ordered Mg0.5Cd0.5I2, 2D sheet by PET-OMAD-S (machine-learned potential) (remark: doubtful: the cell and its end members may not have kept one structure) → energy of mixing from CdI2 and MgI2 as such sheets 1.141 meV/atom
ordered Mg0.25Cd0.75I2, 2D sheet by PET-OMAD-S (machine-learned potential) (remark: doubtful: the cell and its end members may not have kept one structure) → energy of mixing from CdI2 and MgI2 as such sheets 0.779 meV/atom